Simulation summary

ωB97M-V//ωB97X-D3(BJ) run on the gas-phase dissociation TeF → Te + F (remark: not checked against measurements) finished: bond dissociation energy (BDE) at 0 K = 3.50 eV
B2GP-PLYP-D3(BJ)//ωB97X-D3(BJ) run on gas-phase dissociation SiH3(hfac) → SiH3 + hfac, hfac: hexafluoroacetylacetonato (remark: not checked against measurements) finished: bond dissociation energy (BDE) at 0 K = 4.28 eV
ωB97M-V//ωB97X-D3(BJ) run on gas-phase dissociation ZnCl(Me-amd) → Zn(Me-amd) + Cl, Me-amd: N,N'-dimethylacetamidinato (remark: not checked against measurements) finished: bond dissociation energy (BDE) at 0 K = 4.70 eV
B2GP-PLYP-D3(BJ)//ωB97X-D3(BJ) run on gas-phase dissociation BBr3(PMe3) → BBr2(PMe3) + Br (remark: not checked against measurements) finished: bond dissociation energy (BDE) at 0 K = 3.92 eV